DFT results

MgPb3Te3Se (space group No. 1) by GGA-PBEsol → crystallographic density Dx 7.623 g cm⁻³, average distance from each atom to its closest neighbor 2.993 Å, average distance from Te to its 6 nearest neighbors 3.155 Å
BiSb7P6Se2 (space group No. 8) by GGA-PBEsol → crystallographic density Dx 6.196 g cm⁻³, average distance from each atom to its closest neighbor 2.674 Å, unit-cell edge length a 14.12 Å, b-axis length 7.647 Å, lattice constant c 8.651 Å, interaxial angle β in the conventional cell 126.3 degrees